Calculated properties

formula, symmetry, case, functional, remark, result, lab value
Cu5O4, P2/m, -, r2SCAN+U, -, volume 11 Å³/atom, -
chalcopyrite BeSiN2 (112) surface, -, -, r2SCAN, -, surface energy 3.4 J/m2, -
chalcopyrite ZnGeSb2, -, -, HSEsol, -, volume 28 Å³/atom, -
Ni2ZrSn, Fm-3m, -, r2SCAN, -, energy of formation -0.5 eV/atom, -
Mn3TiZrSi (10-10) surface, P6_3mc, -, r2SCAN, -, work function 4.2 eV, -
Tc2Ga2Mg2O9, P-3c1, -, r2SCAN, -, theoretical band gap 1.9 eV, -
V3LiO4, P4_122, -, r2SCAN+U, -, energy of formation -2.3 eV/atom, -
Cd3MnFe4Ga4S16, P1, -, r2SCAN, -, shear modulus 20 GPa; Young's modulus 51 GPa, -
Bi2Ta3Hf3 (21-31) surface, R32, -, r2SCAN, -, surface energy 1.5 J/m2, -
CuFe(CO3)2, C2/m, -, r2SCAN+U+rVV10, -, energy of formation -1.3 eV/atom, -
orthorhombic LaYO3, Pnma, -, r2SCAN, -, volume 15 Å³/atom, -
Li5BO4, Pmmn, -, r2SCAN, -, energy of formation -2.2 eV/atom, -
IrCr2Se5, C2/c, -, r2SCAN+rVV10, -, net moment 0.6 μB/atom, -
NiFeLa2Si2, P4/nmm, "u: 7.2, j: 0.88, double counting: fixed, kelvin: 600", "PBEsol+DMFT at 600 K with U = 7.2 eV, J = 0.88 eV and a fixed double counting", -, "magnetic ions' share of the states at the poorer edge of the gap by DMFT, taken as 0 if there is no gap or a wide band sets it 0.00 %", -
ZrInMgN3, P6_3mc, -, r2SCAN, -, volume 13 Å³/atom, -
NaScGaZr2N5, P3m1, -, the RPA on formation and cohesion (on r2SCAN's orbitals), from hcp Zr, formation energy by the RPA -1.39 eV per atom, -
AuCuGeSe3, P-1, -, r2SCAN+rVV10, -, theoretical band gap 0.4 eV, -
RuO7N2, Cmcm, -, r2SCAN+rVV10, -, volume 12 Å³/atom, -
VO5As, Pnma, reaction: release_O2, the RPA on a reaction (on r2SCAN's orbitals), -, energy to give off O2 by the RPA 2.90 eV per molecule, -
TaTi3C4, P4/mmm, -, r2SCAN, -, energy of formation -1.0 eV/atom, -
MnFeO3H, P6_3mc, -, r2SCAN+U+rVV10, -, net moment 0.0 μB/atom, -
HfAg2SiO5, P2_1/c, -, r2SCAN, -, volume 13 Å³/atom, -
Zn2TeSe, Pna2_1, -, G0W0 with spin-orbit coupling, -, theoretical band gap 2.5 eV, "ZnSe0.5Te0.5 (alloy, F-43m): band gap 2.12 eV"
CoNbB, Cmcm, -, r2SCAN, -, volume 11 Å³/atom, -
Al2MgO4, I-4, -, r2SCAN, -, electronic permittivity by r2SCAN 2.62, Al2MgO4 (Fd-3m): electronic permittivity 3 (square of refractive index)
Cu4WSe5, P-1, -, r2SCAN+rVV10, -, energy of formation -0.3 eV/atom, -
Zr2HfN4, Pnma, -, r2SCAN, -, theoretical band gap 1.4 eV, -
Ba2PF, Pnma, -, r2SCAN, -, volume 34 Å³/atom, -
MnSe, P6_3mc, -, the RPA on the spins' coupling (on r2SCAN+U's orbitals), -, lead of parallel spins by the RPA -57 meV per magnetic atom; coupling across one anion by the RPA -7.2 meV, -
FeSrSiO4, P1, -, r2SCAN+U, -, largest atomic moment 3.39 μB; magnetisation 0.00 T; lead of parallel spins over the best other order -3 meV per magnetic atom, -
Ni2FeGe, Fm-3m, -, r2SCAN, -, bulk modulus 192 GPa, -
ZrGe3, Pmma, -, r2SCAN, -, density 6.71 g/cm³; energy above competing phases 132 meV/atom; cohesive energy 4.67 eV/atom; states at Fermi level 0.31 per eV per atom, -